First-principles data

Ba$_2$Pd$_3$AgIn$_4$ [C222] / r2SCAN / electronic DOS in a window of about ±0.4 eV centered on the Fermi energy: 0.548 states/eV per atom